{"compound": "Bi₆PtRh", "space_group": "C2/m, No. 12", "method": "r2SCAN+rVV10", "states at Fermi level with spin-orbit coupling [per eV per atom]": 0.57}